| formula | case | functional | remark | out-of-plane IR intensity per cell [km/mol] |
|---|---|---|---|---|
| hydroxylated α-cristobalite SiO2(101) (single silanols, 4.9 OH/nm²) | band of the rock of CH3 bonded to N (mixed with the antisymmetric N-C stretch of CH3 bonded to N; the 4th highest in wavenumber of 4 such; one mode per cell) at the reacting site after the step O-H* + SiMe2(NMe2)2 → O-SiMe2(NMe2)* + HNMe2, cell area 1.6 nm² | rev-vdW-DF2 | not checked against measurements; the product may have lower forms | 1.7 |